the reaction Mo(CH2CHCHCH2)3* → Mo(CH2CHCHCH2)2* + CH2CHCHCH2* on Mo(110) precovered with 11.4 O per nm², 1.75 nm² cell / harmonic transition-state theory on RPBE//rev-vdW-DF2 (remark: the layer has a lower arrangement that the search missed; the barrier may be far too high, as the path may not begin at the reactant's lowest pose; the layer rearranges into a higher form than its reference, and a lower one may exist; only an estimate, as no saddle converged; may be too fast, as any rise to the separated fragments isn't counted) / log10 of the forward rate constant in s⁻¹ at 200 °C -7.5 / log10 of the forward rate constant in s⁻¹ at 300 °C -3.8 / log10 of the forward rate constant in s⁻¹ at 400 °C -1.2